DFT (PBEsol) run on Ta3NbP4 (C2, monoclinic) finished: ΔE_mix vs. I41md NbP and I41md TaP = -1.323 meV per atom
HSE06 hybrid DFT run on beta-Si3N4 (P63/m, hexagonal) finished: calculated minimum vertical band gap = 6.003 eV; vs expt.: Si3N4 (γ, spinel, Fd-3m): band gap = 5.05 eV (direct)
PET-OMat-S (machine-learned potential) run on TaNbAsP (Imm2, orthorhombic) finished: volume per atom = 16.9 Å^3/atom
DFT-LDA run on Cs3HF2 (Immm, orthorhombic), (0 0 1) surface, 12.8 Å film (remark: doubtful) finished: calculated E_g = 3.10 eV
SevenNet-l3i5+D3(BJ) (machine-learned potential) run on pyrargyrite Ag3SbS3 (R3c), Bi substituting for Sb, 1 in 4 finished: substitution energy E_sub = -0.15 eV
DFT (PBEsol) run on Au, (311) slab, about 12 Å thick, with Co for the outermost Au finished: density of states N(E) averaged over approximately E_F ± 0.2 eV = 1.000 states/eV per atom, DOS spin polarization near E_F = -67.99 %, largest atomic spin magnetic moment = 1.970 μ_B
optB88-vdW run on IrPt3 (P4/mmm, tetragonal), (1 1 0) surface, 4.0 Å film (remark: doubtful: it includes the strain energy of another functional's geometry) finished: surface energy = 2.25 J m⁻²
rSCAN run on Ga2AsP (Cm, monoclinic), (0 1 0) surface, 5.9 Å film finished: electron affinity = 4.59 eV
DFT (PBEsol) run on YSc2InN4 (I-4m2) finished: direction-averaged hole mass m_h (harmonic mean) = 0.394 m_0, G_VRH = 126.8 GPa, VRH Young's modulus = 311.4 GPa, elastic stiffness c11 = 343.8 GPa, elastic stiffness c12 = 110.5 GPa
PET-OMAD-S (machine-learned potential) run on PbSnSe2 (P1, triclinic), Au dopant on a Pb site (Au_Pb) (site 1 of 3), 1 in 6 finished: substitution energy E_sub = 1.44 eV
DFT (PBEsol) run on Sc4AlInN6 (C2/m, monoclinic) finished: average ε_∞ = 9.200, directionally averaged long-wavelength refractive index = 3.033
LAK run on RbAgHfTe3 (P21/m, monoclinic), (0 0 1) surface, 10.0 Å film (remark: doubtful: it includes the strain energy of another functional's geometry) finished: surface energy = 0.18 J m⁻²